Relaxed structures from a DFT study of the recoil ejection of Rh from the surface of bare Rh(111)

They can include metastable forms, forms that only their symmetry keeps from distorting, and reference structures, such as a clean host or a free molecule. Many lattices were held, and may come from another functional. Learned potentials proposed many of the starting structures, and made any amorphous part.

A slab (60 Rh atoms), relaxed in r2SCAN with the first 24 atoms held:
60
Lattice="9.2788 0 0 -4.6394 8.0356 0 0 0 22.7" pbc="T T F"
Rh 3.093 0 2
Rh 7.732 0 2
Rh 0.773 1.339 2
Rh 5.413 1.339 2
Rh -1.547 2.679 2
Rh 3.093 2.679 2
Rh 0.773 4.018 2
Rh 5.413 4.018 2
Rh -1.547 5.357 2
Rh 3.093 5.357 2
Rh -3.866 6.696 2
Rh 0.773 6.696 2
Rh 1.547 0 4.187
Rh 6.186 0 4.187
Rh -0.773 1.339 4.187
Rh 3.866 1.339 4.187
Rh 1.546 2.679 4.187
Rh 6.186 2.679 4.187
Rh -0.773 4.018 4.187
Rh 3.866 4.018 4.187
Rh -3.093 5.357 4.187
Rh 1.546 5.357 4.187
Rh -0.773 6.696 4.187
Rh 3.866 6.696 4.187
Rh 0.001 0.002 6.379
Rh 4.64 0.002 6.379
Rh 2.321 1.341 6.379
Rh 6.96 1.341 6.379
Rh 0.001 2.68 6.379
Rh 4.64 2.68 6.379
Rh -2.319 4.02 6.379
Rh 2.321 4.019 6.379
Rh 0.001 5.359 6.379
Rh 4.64 5.359 6.379
Rh -2.319 6.698 6.379
Rh 2.321 6.698 6.379
Rh 3.097 0.006 8.578
Rh 7.736 0.006 8.577
Rh 0.777 1.346 8.577
Rh 5.417 1.346 8.577
Rh -1.542 2.685 8.577
Rh 3.097 2.685 8.578
Rh 0.777 4.024 8.578
Rh 5.416 4.024 8.577
Rh -1.543 5.363 8.577
Rh 3.097 5.364 8.577
Rh -3.862 6.703 8.577
Rh 0.777 6.703 8.577
Rh 3.864 1.334 10.735
Rh 8.503 1.334 10.734
Rh 1.544 2.673 10.735
Rh 6.183 2.673 10.734
Rh -0.776 4.013 10.735
Rh 3.864 4.013 10.734
Rh 1.544 5.352 10.735
Rh 6.183 5.352 10.734
Rh -0.776 6.691 10.735
Rh 3.863 6.691 10.734
Rh -3.096 8.031 10.735
Rh 1.544 8.03 10.734
